cubic dinickel orthosilicate [Fd3̄m], Zr_Ni defect, 1 out of 16
functional: DFT (r2SCAN)
cell spin magnetic moment: 28 μB
largest local spin magnetic moment μ_spin: 1.675 μB

orthorhombic Ca₂Ga₂O₅ [Ima2], P_O defect (6-fold site), 1 out of 20
functional: DFT (r2SCAN)
cell spin magnetic moment: 1 μB
largest local spin magnetic moment μ_spin: 0.369 μB

rhombohedral Ga₇AlAs₇Sb [R3m], neutral Ga_As defect (site 5 of 7), 48 atoms per supercell
functional: r²SCAN+rVV10
remark: doubtful: the moment doesn't fit the electron count, so bands are partly filled on this k-mesh
cell spin magnetic moment: 0.750 μB
largest local spin magnetic moment μ_spin: 0.090 μB

monoclinic Ti₃GeO₈ [P2], neutral Va_Ti defect (site 1 of 3), 24 atoms per supercell
functional: r²SCAN+D3(BJ)-ATM
cell spin magnetic moment: 4 μB
largest local spin magnetic moment μ_spin: 0.754 μB

triclinic CuZn₂P₂O₈ [P1̄], Ga_Zn defect, 1 out of 4
functional: DFT-PBEsol
cell spin magnetic moment: 1 μB
largest local spin magnetic moment μ_spin: 0.385 μB

CeSeH [P63/mmc], I substituting for Se, 1 in 8
functional: DFT (r2SCAN)
remark: doubtful: the cell isn't fully relaxed
cell spin magnetic moment: 8.987 μB
largest local spin magnetic moment μ_spin: 1.064 μB

trigonal plutonium(III) oxysulfide [P3̄m1], neutral Va_O defect, 30 atoms per supercell
functional: DFT (r2SCAN)
cell spin magnetic moment: 62 μB
largest local spin magnetic moment μ_spin: 5.118 μB

trigonal Ba₃Y₂MoO₉ [P3̄m1], neutral Y_Ba defect (site 1 of 2), 30 atoms per supercell
functional: DFT-PBEsol
cell spin magnetic moment: 1 μB
largest local spin magnetic moment μ_spin: 0.265 μB

SiBiTe₃, neutral Te_Bi defect in a sheet, 30 atoms per supercell
functional: DFT (r2SCAN)
cell spin magnetic moment: 1 μB
largest local spin magnetic moment μ_spin: 0.395 μB

Fr4ClBr3 [Pm-3m], Te substituting for Br, 1 in 12
functional: r²SCAN+D3(BJ)-ATM
cell spin magnetic moment: 1 μB
largest local spin magnetic moment μ_spin: 0.797 μB

tetragonal AlBN₂ [P4̄m2], neutral Va_N defect (next to 2 Al and 2 B), 32 atoms per supercell
functional: DFT (LDA)
remark: doubtful
cell spin magnetic moment: 0.500 μB
largest local spin magnetic moment μ_spin: 0.045 μB

In4TeSe2S [Pm], Ge substituting for In (site 4 of 8), 1 in 16
functional: optPBE-vdW
remark: doubtful: the moment doesn't fit the electron count, so bands are partly filled on this k-mesh
cell spin magnetic moment: 0.557 μB
largest local spin magnetic moment μ_spin: 0.069 μB